Simulation summary

compound & case & method & remark & result \\
\hline
SiCl$_{3}$F(ads) → SiCl$_{3}$(ads) + F(ads) on Si-terminated CoSi$_{2}$(111) & - & rev-vdW-DF2 & this method missed its lab check & E$_{a}$ from the adsorbed reactant 1.25 eV; transition-state energy referenced to the vapor-phase reactant 0.86 eV \\
the reaction SiH4* → SiH3* + H* on Co/Si-terminated CoSi(100) precovered with 8.5 Cl per nm² & 1.17 nm² cell & rev-vdW-DF2 & this method missed its lab check on clean surfaces' barriers; the surface itself rearranges & E$_{a}$ from the adsorbed reactant 0.84 eV; reverse E$_{a}$ relative to isolated adsorbed products 0.69 eV; transition-state energy referenced to the vapor-phase reactant 0.64 eV \\
reaction Ru(dmbd)(CO)* → Ru(dmbd)* + CO* on Ru/Si-terminated CsCl-type RuSi(110) & dmbd: 2,3-dimethylbutadiene & rev-vdW-DF2 & this method missed its lab check & E$_{a}$ from the adsorbed reactant 0.60 eV \\
WCl$_{6}$(ads) → WCl$_{5}$(ads) + Cl(ads) on Si-terminated tetragonal WSi$_{2}$(112) & - & optB88-vdW//rev-vdW-DF2 & the same calculation in rev-vdW-DF2 missed its lab check; the barrier may be too low, as DFT didn't follow the whole path & E$_{a}$ from the adsorbed reactant 0.02 eV; transition-state energy referenced to the vapor-phase reactant -2.40 eV \\
reaction Mo(NH3)(Cp)* → Mo(Cp)* + NH3* on Mo/N-terminated β-Mo2N(001) & - & r2SCAN+rVV10//rev-vdW-DF2 & the same calculation in rev-vdW-DF2 missed its lab check & E$_{a}$ from the adsorbed reactant 0.04 eV \\
the reaction AlCpI2* → AlI2* + (Cp)* on Al-terminated Al3Ti(110) & - & rev-vdW-DF2 & this method missed its lab check & E$_{a}$ from the adsorbed reactant 0.45 eV; transition-state energy referenced to the vapor-phase reactant -1.97 eV \\
the reaction SiI3OC(CH3)(CHC(CH3)(O))* → acac* + SiI3* on Si-terminated IrSi(011) (axes b < a < c) & acac: acetylacetonate & r2SCAN+rVV10//rev-vdW-DF2 & the same calculation in rev-vdW-DF2 missed its lab check; a lower, chelated state may have been missed; only an estimate, as no saddle converged; further bonds break past the saddle & E$_{a}$ from the adsorbed reactant 1.00 eV \\
Mo(CH$_{2}$CHCH$_{2}$)(CO)* dissociation into Mo(CH$_{2}$CHCH$_{2}$)* and CO* on Mo(110) & - & RPBE//rev-vdW-DF2 & - & E$_{a}$ from the adsorbed reactant 0.95 eV \\
Ru(C$_{2}$H$_{5}$)F$_{4}$(ads) → Ru(C$_{2}$H$_{4}$)F$_{4}$(ads) + H(ads) on Al-terminated RuAl(100) & - & r2SCAN+rVV10//rev-vdW-DF2 & the same calculation in rev-vdW-DF2 missed its lab check & E$_{a}$ from the adsorbed reactant 2.31 eV \\
loss of one F atom from adsorbed SiF$_{3}$I to the Ni/Si-terminated NiSi(111) surface, leaving SiF$_{2}$I* and F* & - & r2SCAN+rVV10//rev-vdW-DF2 & the same calculation in rev-vdW-DF2 missed its lab check; only an estimate, as no saddle converged & E$_{a}$ from the adsorbed reactant 0.32 eV; transition-state energy referenced to the vapor-phase reactant -0.11 eV \\
reaction Ru(Me-amd)2(CO)2* → Ru(CH3NC(CH3)NCH2)(Me-amd)(CO)2* + H* on Ru(10-15) & Me-amd: N,N'-dimethylacetamidinate & RPBE//rev-vdW-DF2 & DFT didn't follow the whole path & E$_{a}$ from the adsorbed reactant 0.93 eV; transition-state energy referenced to the vapor-phase reactant -0.96 eV \\
the reaction SiCH2CHCH2* → CH2CHCH2* + Si* on Si-terminated NiSi2(111) & - & r2SCAN+rVV10//rev-vdW-DF2 & the same calculation in rev-vdW-DF2 missed its lab check & E$_{a}$ from the adsorbed reactant 0.94 eV \\